DFT results

Crystal & Space group & System & Theory & Result \\
\hline
LiGaS2 & Pna21 & (100) surface, 16.4 Å film & PBE0@PBE & ionisation energy 7.21 eV \\
Hf$_3$OTi$_3$ & Cm, #8 & Zr$_{\mathrm{Hf}}$ center (site 2 of 2), Zr doping level: 8.33% & DFT (PBE) & lattice constant a 5.406 angstrom; cell parameter along the b axis 9.226 angstrom; cell parameter along the c axis 4.930 angstrom; mean distance between the dopant and the closest atom 2.276 angstrom; lattice volume change on a per-atom basis 0.203 % \\